We ran PBEsol Born charges on the cell's unreacted O-H bonds (4, held in place) around the step O-H* + SiHCl3 → O-SiHCl2* + HCl on OH-terminated amorphous SiO2 (4.1 OH nm⁻²) (simulation cell of 1.5 nm²) (remark: not checked against measurements; one small patch, and a learned potential made the glass; rough, from few k-points) and found that its integrated molar absorption coefficient summed over their IR stretching bands (before the step, field normal to the surface) is 34 km/mol.
We ran PBEsol Born charges on the cell's unreacted O-H bonds (2, held in place) around the step O-H* + MoO2Cl2 → O-MoO2Cl* + HCl on Si(100)-(2×1) surface made up of H–Si–Si–OH dimers with all OH groups on one side of the row (simulation cell of 1.2 nm²) (remark: not checked against measurements; rough, from few k-points) and found that its integrated molar absorption coefficient summed over their IR stretching bands (before the step, field normal to the surface) is 35 km/mol.